With r2SCAN+rVV10, we obtain for GeAsP (C2, no. 5) an occupied As 4p band center relative to the valence band maximum of -2.84 eV, a P 3p electron count per atom (filled states) of 3.5 and an occupied P 3p band center relative to the valence band maximum of -2.90 eV.

Calculations on Sc6PdBi2 (P-62m, no. 189) with r²SCAN yield a DOS at EF with SOC of 0.70 per eV per atom.

With r²SCAN, we obtain for half-Heusler MnPdSb a ħω_p of 5.61 eV, a vF,rms of 8.97 ×10⁵ m/s, a ρλ of 14.5 ×10⁻¹⁶ Ω m² and a spin polarization of the current of 71 %.

With r²SCAN, we obtain for Hf3Zr3CrBi2 (P-62m, no. 189) a V/N of 22.4 Å³/atom.